DFT results

Task: estimate the DFT-PBEsol result for BiNaS2 (Cmmm).
Answer: mean electron mass 0.14 m_e

Q: What does DFT-r2SCAN give for Pb2HfZrF12 (C222) (remark: doubtful)?
A: The mean electron mass is 2.06 m_e.

Q: What does DFT-PBEsol give for AlNbO4 (P2/c)?
A: The mean electron mass is 1.34 m_e.

Q: What does DFT-PBEsol give for La2O6SnSr (R-3) (at the lattice parameters of CaLa2SnO6)?
A: The mean electron mass is 0.54 m_e.

Task: estimate the DFT-HSE06 result for a two-dimensional (2D) nanosheet of ordered SnSe0.5Te0.5 (remark: doubtful).
Answer: mean electron mass 0.16 m_e

Task: estimate the DFT-PBEsol result for ordered Mg0.375Cd0.25Zn0.375O (Cm).
Answer: mean electron mass 0.20 m_e

Task: estimate the DFT-PBEsol result for ordered PbCd2Se1.5Te1.5 (Cm) (at 4.5 GPa).
Answer: mean electron mass 0.28 m_e

Q: What does DFT-r2SCAN give for BeHg2Mg2S8Zn3 (Pm)?
A: The mean electron mass is 0.21 m_e.

Q: What does SCAN+rVV10 give for half-Heusler GePtTi (F-43m) (+3.6% [001]/[110] shear strain) (remark: doubtful)?
A: The mean electron mass is 0.58 m_e.

Task: estimate the mBJ result for Cu2NbO6V (R3) (-3% [0001] uniaxial strain) (remark: doubtful).
Answer: mean electron mass 2.49 m_e

Task: estimate the DFT-PBEsol result for AlBN2 (P-4m2) (-1.5% biaxial strain in the (110) plane).
Answer: mean electron mass 0.41 m_e

Task: estimate the DFT-PBEsol result for ordered In0.5Al0.5P0.5Sb0.5 (P-4m2).
Answer: mean electron mass 0.09 m_e

Q: What does DFT-PBEsol give for CuS2Sc (R-3m)?
A: The mean electron mass is 0.64 m_e.

Q: What does r2SCAN+D3(BJ) give for C2H6Zn (P21/c)?
A: The mean electron mass is 1.07 m_e.

Task: estimate the DFT (LDA) result for ordered LiSn0.5Ge0.5S2 (Cm) (-0.5% (100) biaxial strain).
Answer: mean electron mass 0.45 m_e

Task: estimate the DFT (LDA) result for AlGa3S4I4 (Cm) (remark: doubtful).
Answer: mean electron mass 0.27 m_e

Q: What does DFT-PBEsol give for CuFeBr2I2 (P1) (+2% biaxial strain in the (001) plane, other dimensions held) (remark: doubtful: two programs disagree under PBEsol)?
A: The mean electron mass is 3.48 m_e.

Q: What does PBEsol+D3(BJ) give for C14H8S6 (P21/c) (at 4 GPa)?
A: The mean electron mass is 1.63 m_e.

Q: What does HSE06+D3 give for BiNS2F6 (Cmmm) (+1.5% shear strain between [100] and [010]) (remark: doubtful)?
A: The mean electron mass is 1.22 m_e.

Q: What does DFT-r2SCAN give for wurtz-stannite Cu2MgSe4Si (+4.5% (010) biaxial strain)?
A: The mean electron mass is 0.15 m_e.

Q: What does TASK give for CaPbSeO6 (P312)?
A: The mean electron mass is 0.55 m_e.

Task: estimate the HSE06+D3 result for C18H10Cl2Bi2 (P21/c).
Answer: mean electron mass 1.56 m_e

Q: What does HSE06+D3 give for C3H12AlN (R3m) (+2.4% biaxial strain in the (11-20) plane)?
A: The mean electron mass is 1.55 m_e.

Q: What does r2SCAN+D3(BJ)-ATM give for C12H12N2Te2 (P-1) (at 6 GPa) (remark: doubtful: the cell isn't fully relaxed)?
A: The mean electron mass is 0.74 m_e.

Task: estimate the HSE06+D3 result for C8H6Te2 (P21/c) (at 1 GPa).
Answer: mean electron mass 1.70 m_e

Q: What does vdW-DF2 give for C15H15N3O2 (P-1) (at 4 GPa)?
A: The mean electron mass is 2.22 m_e.

Q: What does DFT-r2SCAN give for Ba2BiTaO6 (C2/m) (-3% biaxial strain in the (010) plane) (remark: doubtful)?
A: The mean electron mass is 0.54 m_e.

Task: estimate the DFT (LDA) result for C8H26Al2N4 (P-1) (at 4.5 GPa).
Answer: mean electron mass 1.40 m_e

Task: estimate the DFT-r2SCAN result for Na4LiI5 (R-3m) (+2% biaxial strain in the (11-20) plane).
Answer: mean electron mass 0.29 m_e

Task: estimate the DFT-r2SCAN result for K3MnO4 (I-42m).
Answer: mean electron mass 2.57 m_e

Q: What does DFT (LDA) give for a sheet of ScSb3Se4Te2 (+2% uniaxial strain in its plane, at right angles to a shortest lattice vector)?
A: The mean electron mass is 0.18 m_e.

Q: What does DFT-r2SCAN give for ordered Al0.8In0.2P0.4Sb0.6 (Imm2) (+1.5% uniaxial deformation along [001], cell otherwise fixed) (remark: doubtful)?
A: The mean electron mass is 0.41 m_e.